Crystal; System; Theory; Remark; Result
slab of Ge(111) whose top-layer atoms are each capped with one H; etch step (*Ge)Ge(OH)3 + H2O(g) → *GeH + Ge(OH)4(g) (H2O breaking the last Ge-Ge back bond), 1.25 nm² cell; rev-vdW-DF2//r2SCAN+rVV10; not checked against measurements; "binding energy of the reactant to the surface (negative if bound) -0.49 eV; reaction energy from separated reactants to separated products 0.48 eV; energy of reaction from infinitely separated reactants to surface-bound products prior to desorption 0.23 eV; E_des of the gaseous product 0.25 eV"
silicon (100) surface in the 2×1 reconstruction with one hydrogen atom at each end of every dimer; etch step (*Si)2(*SiH)SiI + HI(g) → (*Si)(*SiH)SiI2 + *SiH (HI breaking the Si-Si back bond), 1.18 nm² cell; HSE06-D3(BJ)//r2SCAN+rVV10; not checked against measurements; "binding energy of the reactant to the surface (negative if bound) -0.28 eV; reaction energy from separated reactants to product 0.95 eV; net energy change from non-interacting reactants to product at the preferred site among those tested 0.00 eV"
α-cristobalite SiO2(101) with 4.9 single silanols per nm²; "reaction B-O-H* + SiCl4 → B-O-SiCl3* + HCl (next cycle's ligand exchange; following O-H* + BCl3 → O-BCl2* + HCl and then O-BCl2* + H2O → O-BCl(OH)* + HCl and then O-BCl(OH)* + H2O → O-B(OH)2* + HCl; the grafted B is bonded to one O of the surface), 1.63 nm² cell"; RPBE//r2SCAN+rVV10; not checked against measurements; "initial-state adsorption energy ΔE_ads (negative if energetically favourable) 0.29 eV; reaction energy from separated reactants to separated products 0.13 eV; net energy change from isolated reactants to isolated products at the most favorable site examined 0.27 eV; net energy change for adsorption plus surface reaction, starting from separated reactants and excluding product desorption 0.10 eV; ΔE_des (gaseous product) 0.03 eV"